Calculated properties

## self-diffusion within the plane of the (101̄3)[12̄10] symmetric tilt grain boundary of Ru (hcp)
r2SCAN meta-GGA results
remark: this method missed its lab check
Ru vacancy migration energy along [12̄10]: 0.94 eV
Ru vacancy migration energy along [303̄2̄]: 2.63 eV
activation energy for Ru self-interstitial migration along [12̄10]: 0.78 eV
activation energy for Ru self-interstitial migration along [303̄2̄]: 3.29 eV